1. NbRu3C (Pm-3m, cubic): time-dependent r²SCAN main peak of electron energy loss by TDDFT 26.2 eV
2. UReB4 (Cmmm, orthorhombic): time-dependent LDA main peak of electron energy loss by TDDFT 28.3 eV